DFT results

RhPd3Cu2 in P4/mmm
functional: r2SCAN
electronic DOS at the Fermi energy: 0.57 per eV per atom

TbZnSn$_2$ in P4/nmm
functional: r2SCAN
electronic DOS at the Fermi energy: 0.38 per eV per atom

Zr$_4$TiZn in Cmmm
functional: r2SCAN
electronic DOS at the Fermi energy: 0.84 per eV per atom

HfCuSi in I4/mmm
functional: r2SCAN
electronic DOS at the Fermi energy: 0.28 per eV per atom

Mg$_3$Ni$_6$Si$_2$ in Im-3m
functional: r2SCAN
electronic DOS at the Fermi energy: 0.46 per eV per atom

Mg4Rh5Zn in P4/mmm
functional: r2SCAN
electronic DOS at the Fermi energy: 0.47 per eV per atom

Ba$_8$PdPtAg$_2$ in P2/m
functional: r2SCAN
electronic DOS at the Fermi energy: 0.62 per eV per atom

NiMnAsO$_6$ in P-31c
functional: r²SCAN+U
electronic DOS at the Fermi energy: 0.38 per eV per atom